| formula | symmetry | case | method | remark | result |
|---|---|---|---|---|---|
| (001)-oriented Sr5Ga6O14 surface | P2_1/c | top layer half a layer of Sr, then Sr | DFT-r2SCAN | - | outward relaxation of surface Sr atoms relative to the slab center -0.56 Å |
| diamond-cubic Si | - | diffusion of interstitial cobalt, net charge 0, unpaired electrons: 1 | DFT-HSE06 | - | 3D migration barrier 0.17 eV |
| (0001)-oriented La2TeF4 surface | R-3m | top layer F, then F and La, from the bulk band edges | DFT-r2SCAN | - | ionization potential 4.04 eV |
| YAP (YAlO3) | - | yttrium-on-aluminum antisite | r2SCAN with HSE06 band edges | further charges may be stable | full width at half maximum of the emission band at 300 K for electron capture at charge +1 0.78 eV |
| (110)-oriented Ca4BiSbO surface | I4mm | top layer half a layer of Ca, then Ca2BiSbO, from the bulk band edges | r2SCAN+rVV10 | - | electron affinity 1.46 eV |
| (110)-oriented MgZnRhO4 surface | Imma | top layer MgRhO4, then Zn | DFT-r2SCAN | - | E_vac − EF 5.52 eV |
| Sr6YMn0.75Sc0.25(BO3)6 | P-1 | random alloy | r2SCAN+U | - | mean separation between nearest-neighbor manganese and oxygen atoms 2.04 Å; mean separation between nearest-neighbor scandium and oxygen atoms 2.08 Å |
| Ca3Al2Si3O12 | Ia-3d | Mn on Al's site, in the growth that favours it most | r2SCAN with HSE06 band edges | - | defect formation energy at the valence band maximum (q = +1) -2.61 eV; defect formation energy at the valence band maximum (q = 0) 0.21 eV; defect formation energy at the valence band maximum (q = -1) 4.20 eV; defect formation energy at the valence band maximum (q = -2) 11.65 eV |
| MgZnSeS | R3m | samarium dopant on a zinc site | DFT-HSE06 | 4f levels left out | (0/+1) thermodynamic transition level above the valence band edge 2.98 eV; (0/+1) thermodynamic transition level below the conduction band edge 0.04 eV |
| Be2PN3 | Cmc2_1 | sulfur dopant on a nitrogen site, Wyck. 8b, frac. coords. 0.16 0.17 0.38 | r2SCAN with HSE06 band edges | - | ZPL position for hole capture by a center of charge 0 5.08 eV; lattice relaxation energy for hole capture by the 0 charge state 1.80 eV; average phonon energy ⟨ħω⟩ for hole trapping at a defect of charge 0 82 meV; lower bound on the Huang–Rhys factor S for hole capture in charge state 0 22.0; classical activation energy for non-radiative capture of a hole by the defect with charge 0 1.50 eV; luminescence peak if a centre of charge 0 captures a hole radiatively 3.29 eV |
| NdPS | Pnma | bromine dopant on a sulfur site, growth environment most conducive to this defect, lattice site 4c (0.48, 0.25, 0.69) | r2SCAN with HSE06 band edges | - | formation energy with the Fermi level at midgap -0.18 eV |
| LaYxPd1−xO3 (x = 0.75) | Pnma | chemically disordered alloy | DFT-r2SCAN | - | average magnitude of the local Pd spin moment (atomic spheres) 0.28 μB |
| Hf2RhIrAs2 | Pm | arsenic vacancy, 1b lattice site, (x, y, z) = (0.62, 0.5, 0.38), growth limit where this defect forms most easily | r2SCAN with HSE06 band edges | - | formation energy with the Fermi level at midgap 3.53 eV |
| (130)-oriented ScPdZn surface | Cmcm | top layer Pd, then Sc | DFT-r2SCAN | - | E_vac − EF 3.77 eV |
| PdB2O4 | I-42d | Pd vacancy, site 4a at 0 0 0 | r2SCAN with HSE06 band edges | further charges may be stable | full width at half maximum of the emission band at 300 K for electron capture at charge -1 0.45 eV |
| (100)-oriented Sc4PdAg3 surface | P4/mmm | top layer half a layer of Sc, then PdAg3 | DFT-r2SCAN | - | surface energy per unit area 1.57 J/m² |
| (210)-oriented Ru4Al3B2 surface | P4/mmm | top layer Al, then Ru and, on the other side, top layer Ru, then Al | DFT-r2SCAN | - | surface energy averaged over both terminations 2.59 J/m²; mean tensile surface stress averaged over in-plane directions 2.0 N/m |
| (001)-oriented AsSe2 surface | C2/m | top layer Se, then AsSe, from the bulk band edges | DFT-HSE06 | - | ionization potential 5.05 eV |
| (0001)-oriented CsTa3O6(SeO3)2 surface | P-3m1 | top layer half a layer of Cs, then 3 O | DFT-r2SCAN | - | surface energy per unit area 0.23 J/m² |
| (001)-oriented SrLaZn10 surface | Pmmm | top layer half a layer of SrZn, then Zn | DFT-r2SCAN | - | outward relaxation of surface Sr atoms relative to the slab center -0.08 Å; outward relaxation of surface Zn atoms relative to the slab center -0.27 Å |
| K2CuCl4·2H2O | P42/mnm | (100) surface, ending in 2 Cl over 2 H, from the bulk band edges | DFT-HSE06 | - | electron affinity 5.30 eV |
| (10-11)-oriented Y2Ir3Al surface | R-3m | top layer half a layer of Y, then Ir and, on the other side, top layer half a layer of Y, then Ir2Al | DFT-r2SCAN | - | surface energy averaged over both terminations 1.90 J/m²; mean tensile surface stress averaged over in-plane directions 1.9 N/m |
| NaLuS2 | R-3m | Cl on S's site | r2SCAN with HSE06 band edges | further charges may be stable | (0/+1) thermodynamic transition level above the valence band edge 3.23 eV; (0/+1) thermodynamic transition level below the conduction band edge 0.05 eV |
| LaCu2 | P6/mmm | (10-10) surface, ending in Cu over La | DFT-r2SCAN | - | surface energy per unit area 1.29 J/m² |
| HgGa4As4Se | R3m | As vacancy, site 3a at 0 0 0.05 | r2SCAN+rVV10 with HSE06 band edges | further charges may be stable | number of unpaired electrons in the +1 charge state 0.00; number of unpaired electrons in the 0 charge state 1; number of unpaired electrons in the -1 charge state 0.00 |
| steedeite (NaMn2H2Si3BO11) | - | (01-1) facet, top layer O, then H (out of HO), O, H, O (out of HO) and SiO, from the bulk band edges | DFT-HSE06 | - | ionization potential 7.38 eV |
| (203)-oriented YZr4O9 surface | P1 | top layer ZrO, then O, from the bulk band edges | DFT-r2SCAN | - | electron affinity 2.23 eV |
| (100)-oriented Y3Ni4Al2 surface | C2/m | top layer Y, then Ni | DFT-r2SCAN | - | E_vac − EF 2.80 eV |
| BeCN2 | I-42d | sulfur dopant on a nitrogen site, assuming phase equilibrium with the bulk decomposition products | r2SCAN with HSE06 band edges | - | defect formation energy at the valence band maximum (q = +1) 0.46 eV; defect formation energy at the valence band maximum (q = 0) 3.88 eV; defect formation energy at the valence band maximum (q = -1) 6.30 eV; defect formation energy at the valence band maximum (q = -2) 11.33 eV; defect formation energy at the valence band maximum (q = -3) 16.52 eV |
| (10-10)-oriented GdNi4B surface | P6/mmm | top layer Gd2Ni2, then NiB | DFT-r2SCAN | - | E_vac − EF 3.71 eV |
| ZnBe2Se3 | Cc | gadolinium dopant on a zinc site, under the most favorable growth conditions for the defect | r2SCAN with HSE06 band edges | - | formation energy with the Fermi level at midgap 2.25 eV |
| β-Li3PO4 | - | copper dopant on a lithium site, at (0, 0.16, 0) on Wyckoff site 2a, growth optimized to form this defect | r2SCAN with HSE06 band edges | further charges may be stable | formation energy with the Fermi level at midgap 0.45 eV |